First-principles data

formula; space group; functional; volume [Å³ per atom]
rhombohedral Br3Ca2Cl3Na2; R3, rhombohedral; DFT-r2SCAN; 28.9
NaSc4Se5; R-3m; r2SCAN+rVV10; 21.2